compound, case, functional, remark, result
bilayer of HfSSe (S-Hf-Se from the bottom) in AbC BcA stacking, "stacking notation starts at the bottom, capitals mark anions", HSE06-D3(BJ) on r²SCAN+rVV10 geometries, "not checked against measurements; sensitive to the layer spacing, which this method didn't relax", stacking energy relative to AbC AbC 32.53 meV per unit cell
a bilayer of ZrSSe (S-Zr-Se from the bottom) on PtSe2 midway between AbC AbC and AbC BcA stacking, "sites lettered from the bottom, anions in capitals, strained to a common lattice", optB86b-vdW, not checked against measurements; sensitive to the choice of valence shells, stacking energy relative to AbC AbC 30.53 meV per unit cell; interlayer distance between facing atomic planes 3.070 angstrom
"PtSSe/PtSe2 heterobilayer (PtSSe on top, Se-Pt-S from the bottom) with the top layer slid 1/6 of the long cell diagonal from AbC CaB stacking", "lateral sites named A, B, C from below, anions in upper case, cations in lower case, layers strained to a common in-plane lattice, AbC AbC at 1/3", r²SCAN+rVV10, not checked against measurements, stacking energy relative to AbC AbC 59.46 meV per unit cell; interlayer distance between facing atomic planes 3.527 angstrom; potential step (top vacuum minus bottom vacuum) -715.4 mV
stack of two identically oriented MgCl2 monolayers in the AbC BcA arrangement, "stacking notation starts at the bottom, capitals mark anions", optB86b-vdW, not checked against measurements, stacking energy relative to AbC AbC 1.01 meV per unit cell; interlayer distance between facing atomic planes 3.099 angstrom; interlayer shear phonon frequency with the layers treated as rigid 19.7 cm^-1; rigid-layer breathing mode frequency 44.0 cm^-1
parallel bilayer of CdI2-type PbCl2 with its upper layer shifted 5/6 of the cell's long diagonal from AbC CaB stacking, "stacking written bottom to top (capitals = anions), AbC AbC at 1/3", r²SCAN+rVV10, not checked against measurements, stacking energy relative to AbC AbC 52.25 meV per unit cell; interlayer distance between facing atomic planes 3.331 angstrom
a parallel bilayer of MgBr2 on HfSe2 in AbC CaB stacking, "sites lettered from the bottom, anions in capitals, strained to a common lattice", rev-vdW-DF2, not checked against measurements; sensitive to the choice of valence shells, stacking energy relative to AbC AbC 62.88 meV per unit cell; interlayer distance between facing atomic planes 3.753 angstrom